LiYbCd (No. 187)
functional: r2SCAN-L
electronic density of states near the Fermi level (within about 0.2 eV): 0.718 states/eV per atom

Nb3Zr3VBi2 (P-62m)
functional: AM05
electronic density of states near the Fermi level (within about 0.2 eV): 1.069 states/eV per atom

Mg2In3 (R-3m), -4.5% biaxial strain in the (11-20) plane
functional: WC
electronic density of states near the Fermi level (within about 0.2 eV): 0.356 states/eV per atom

CsAuF4 (No. 123)
functional: SCAN
electronic density of states near the Fermi level (within about 0.2 eV): 0.146 states/eV per atom

BaLa2Ir (No. 166), -1% biaxial strain in the (0001) plane
functional: r2SCAN+SOC
electronic density of states near the Fermi level (within about 0.2 eV): 0.906 states/eV per atom
Fermi velocity averaged over the Fermi surface: 2.956 10⁵ m/s
E(ε) − E(0): 1.606 meV/atom
mean in-plane normal stress in the tension-positive convention: -0.612 GPa

Sc2AsBi (P4/mmm)
functional: MS1
electronic density of states near the Fermi level (within about 0.2 eV): 0.120 states/eV per atom

HfMoWN3 (No. 44), at 5 GPa
functional: SOGGA
electronic density of states near the Fermi level (within about 0.2 eV): 0.525 states/eV per atom

Ag4Al5 (No. 2)
functional: HSE12s+SOC
electronic density of states near the Fermi level (within about 0.2 eV): 0.261 states/eV per atom

PtCuAl (Imma), at 10 GPa
functional: rev-vdW-DF2
electronic density of states near the Fermi level (within about 0.2 eV): 0.365 states/eV per atom

Ta4IrAg3 (Pmmm)
functional: HSE
electronic density of states near the Fermi level (within about 0.2 eV): 0.589 states/eV per atom

Co2Ni2Cu3 (No. 44), at 4 GPa
functional: r²SCAN
electronic density of states near the Fermi level (within about 0.2 eV): 0.750 states/eV per atom
spin polarization near the Fermi level: -59.91 %
highest spin magnetic moment among all atomic sites: 1.903 μB

Ti2MnRh2AuGa2 (No. 115)
functional: GGA-PBEsol
electronic density of states near the Fermi level (within about 0.2 eV): 0.535 states/eV per atom